crystal, symmetry, theory, G [GPa], tensile modulus [GPa], lab value
Hf1 Ni2 Si1, Pnma, r²SCAN, 86, 224, -
Ca1 Pt3 Si2, C2/m, r²SCAN, 51, 137, -
SrPd2Ag3, P6/mmm, r²SCAN, 37, 97, -
Ca1 Mg6 Y1, Amm2, r²SCAN, 11, 31, -
Mg2Nb2O7, P21/c, r²SCAN, 39, 99, -
C2 Hf3 In2 Ti1, P3m1, r²SCAN, 101, 244, -
Cu1 Pr1 Se3 Sr1, Pnma, r2SCAN+rVV10, 28, 71, -
Ga7 In1 N8, F-43m, r²SCAN, 100, 255, -
C2 K2 O6 Sr1, R-3m, r2SCAN+rVV10, 21, 55, -
As4 Cd1 Ga2 Sn1, I-4, r²SCAN, 35, 89, -
Mn2 O6 W1 Zn1, R3, r²SCAN, 33, 91, -
Hf1 In3 Mg2, Cmmm, r²SCAN, 42, 104, -
Nb4 W5, I4/mmm, r²SCAN, 92, 247, -
Nb12 Te16 Tl1, P-3, r2SCAN+rVV10, 44, 109, -
B20 PtAl, P2_13, r²SCAN, 83, 219, -
Mg1 N2 Ta1, I4_1/amd, r²SCAN, 192, 464, -
N1 Ta2, P4/nmm, r²SCAN, 120, 317, "N1 Ta2 (P63/mmc): Young's modulus = 350 GPa (as-sputtered, less dense than annealed film, on sapphire, nanoindentation)"
Al7ZrTi8N16, P-1, r²SCAN, 196, 475, -
Fe1 Nb18 O36 Ti5, P3, r2SCAN+U, 74, 194, -